Calculations on a (100) slab of In$_{3}$Pd$_{2}$Mg$_{2}$ (No. 12) (4.6 Å thick) with optB88-vdW (remark: doubtful: it includes the strain energy of another functional's geometry) yield a surface energy of 1.0 J/m2.
Calculations on Ti2MnPd9 (P4/mmm) with r2SCAN+rVV10 yield a density of states within about 0.4 eV of the Fermi level of 0.521 states/eV per atom, a spin polarisation near the Fermi level of 4.66 % and a largest spin moment on one atom of 4.285 μB.
With DFT-PBEsol, we obtain for CaSrSO (No. 109) a mean electronic relative permittivity of 4.595, a long-wavelength refractive index (mean over directions) of 2.144 and a birefringence (extraordinary less ordinary index) of 0.006.
Calculations on the (001) surface of tetragonal CsO2 (I4/mmm) (17.9 Å film) with DFT (r2SCAN) yield a work function of 4.3 eV.
With DFT-PBEsol, we obtain for a (110) film of CrMnAl2 (about 10 Å thick, with In for the outermost Al) a work function of 3.9 eV.
Calculations on Co$_{3}$Si (No. 221) with DFT-PBEsol yield a density of states within about 0.4 eV of the Fermi level of 1.455 states/eV per atom, a spin polarisation near the Fermi level of -26.38 % and a largest spin moment on one atom of 0.389 μB.
Calculations on a (100)-oriented slab of MnBaN$_{3}$ (film thickness ~8 Å, plane indexed on the ordered lattice, Re replacing the outermost Mn atoms) with DFT (r2SCAN) yield a work function of 4.0 eV.
Calculations on Ge substituting for Si in Sc6PdSi2 (P31m) (1 in 6) with r2SCAN+SOC (remark: doubtful: the cells may differ in a second way, such as a distortion that only some of them made, so their differences needn't come from the stated change) yield a density of states within about 0.4 eV of the Fermi level of 1.097 states/eV per atom.
Calculations on Tl2ZrSe3 (P21/m) with hybrid DFT (HSE06) yield a lattice constant a of 8.199 Å, a lattice constant b of 3.945 Å and a lattice constant c of 10.97 Å.
With r2SCAN+SOC, we obtain for a (101) slab of Al$_{4}$CuMo (No. 123) (6.7 Å thick) (remark: doubtful: the cells may differ in a second way, such as a distortion that only some of them made, so their differences needn't come from the stated change) a surface energy of 1.1 J/m2.
With rVV10, we obtain for Ta2MoS5Se (Cm) an energy of formation of -1.0 eV/atom.
Calculations on Sc-site Nb (Nb$_{Sc}$) in PdRuSc$_{2}$ (No. 123) (1/16 substitution) with DFT (r2SCAN) yield a lattice constant a of 3.252 Å, a lattice constant c of 6.417 Å, a mean distance from the doped site to its 14 nearest neighbours of 2.965 Å and a change in volume per atom of -0.165 %.
Calculations on a (100) slab of Cd$_{2}$MgO$_{3}$ (No. 36) (15.8 Å thick) with hybrid DFT (HSE06) yield a mean distance to the nearest neighbour of 2.031 Å, a distance between the film's outermost nuclei of 13.77 Å and a shortest distance between two atoms of 1.947 Å.
With rev-vdW-DF2, we obtain for the (100) surface of In2GaAs3 (Cmc21) (12.3 Å film) an electron affinity of 4.2 eV.
With hybrid DFT (HSE06), we obtain for the neutral As vacancy (V$_{As}$) in Al$_{4}$AsSb$_{3}$ (No. 121) (supercell of 32 atoms) (remark: doubtful: a missing or small moment may come from starting with too little spin, or none) a computed gap between filled and empty levels of 0.000 eV, a net spin moment of the cell of 0.000 μB and a largest spin moment on one atom of 0.000 μB.
Calculations on a (100) film of MgRuGa (about 10 Å thick (on the ordered crystal's own axes), with In for the outermost Ga) with DFT-PBEsol yield a density of states within about 0.2 eV of the Fermi level of 0.753 states/eV per atom.